Calculated properties

(100) Ga3Mn surface (P4_2/mnm), film thickness 6.2 Å
functional: r2SCAN
magnetization M: 0.81 μ_B/atom

AcOBr (P4/nmm)
functional: PBEsol
formation energy: -3.11 eV per atom

CaYZn4 (Immm), (100) surface, 6.6 Å film
functional: r²SCAN+SOC
mean density of states in a window of roughly ±0.2 eV centred on EF: 0.755 states/eV per atom

ZnBi2MnO6 (R3), neutral O interstitial, 30-atom cell
functional: HSE06
calculated largest energy gap near the Fermi level: 2.188 eV
calculated HOMO-LUMO gap: 2.188 eV
total magnetic moment per cell: 9 μB
maximum spin magnetic moment on a single atom: 2.695 μB

Pb7S4Se3 (P1), iodine incorporated on the selenium sublattice (I_Se) (site 2 of 3), 1/6 substitution
functional: HSE06
calculated largest energy gap near the Fermi level: 0.621 eV
calculated HOMO-LUMO gap: 0.000 eV

CoCr15Mo4Sc4 (R3m)
functional: SCAN
mean density of states in a window of roughly ±0.4 eV centred on EF: 0.868 states/eV per atom

Pt3Ru (P4/mmm)
functional: PBEsol
mean atomic volume: 14.6 Å^3/atom

InGaS2 (C2/c)
functional: HSE06
formation energy: -0.62 eV per atom

MgZr3N4 (I4/mmm), (100) surface, 9.0 Å film
functional: r2SCAN
E_surf: 1.44 J/m²

Al2Ga2P3Sb (P3m1), neutral aluminum antisite on the antimony site (Al_Sb), pure-element reservoirs, 32-atom supercell
functional: HSE06
remark: doubtful: it includes the strain energy of another functional's geometry
defect formation energy: 1.28 eV

Al3AgAs2Te2 (P-4m2), selenium incorporated on the tellurium sublattice (Se_Te), 1/8 substitution
functional: r²SCAN+D3(BJ)
remark: doubtful: it includes the strain energy of another functional's geometry
substitution energy E_sub: -0.67 eV

InCr2Cl6 (P-31m)
functional: SevenNet-0 (machine-learned potential)
mean atomic volume: 27.9 Å^3/atom

Zr2S3Se (C2/m), atomically thin sheet, 1 ML
functional: r²SCAN+rVV10
formation energy: -1.73 eV per atom

MnSb2 (Pa-3), (001) surface, 12.9 Å film
functional: BEEF-vdW
magnetization M: 0.78 μ_B/atom

Pd8Gd3LaCd4 (Pm-3m)
functional: r2SCAN
remark: doubtful: it includes the strain energy of another functional's geometry
mixing energy relative to CdLaPd2 and CdGdPd2 in the R-3m structure: 17.49 meV per atom

Cu3Ag2 (Fmmm)
functional: SevenNet-0 (machine-learned potential)
mean atomic volume: 14.3 Å^3/atom